Within r2SCAN, Cs3TlF4 (cesium thallium fluoride) [R3m] (+1% biaxial strain in the (0001) plane) is found to have an average volume per atom of 27 A^3/atom.